With r2SCAN+rVV10, we obtain for HfO2 in the polar orthorhombic Pca2_1 structure with Zr replacing 25% of the cations, the dopants filling adjacent (001) cation planes of the polar phase in turn (polarization flipped uniformly in a stress-free Hf24Zr8O64 cell, Pbcm route with oxygen moving to the other side of the cation planes) a volume per cation at the transition state of 32.44 Å3 and a computed band gap (at the transition state) of 4.8 eV.
Calculations on HfO2:Lu (Pca2₁, 6.25% cation-site substitution, 1.56% of O sites vacant for charge balance) (cell relaxed to zero stress, single Hf30Lu2O63 SQS, all units switched together via the tetragonal structure) with r2SCAN+rVV10 (remark: the tetragonal structure is distorted) yield a volume per cation at the transition state of 33.41 Å3 and a computed band gap (at the transition state) of 4.4 eV.